{"compound": "Sn6Te7S2", "space_group": "P1, no. 1", "method": "PET-OMAD-S (machine-learned potential)", "remark": "doubtful: it includes the strain energy of another functional's geometry", "energy of mixing ΔE_mix (reference states: Sn2Te3 and Sn2S3, both in space group R-3m) [meV atom⁻¹]": 21.43}
{"compound": "LiAgHgSnS3Te", "space_group": "P1, no. 1", "method": "LDA", "cell volume per atom [Å³/atom]": 24.4}
{"compound": "Mg3RhAl3Si2", "space_group": "P31m, no. 157", "system": "neutral interstitial B, 54-atom cell, μi = μi(pure element)", "method": "HSE", "remark": "doubtful: it includes the strain energy of another functional's geometry", "defect formation energy [eV]": 0.82}
{"compound": "V2NAs", "space_group": "P63/mmc, no. 194", "method": "PET-OMat-S (machine-learned potential)", "remark": "without LO-TO splitting", "highest-frequency Γ mode without LO–TO splitting [cm^-1]": 565}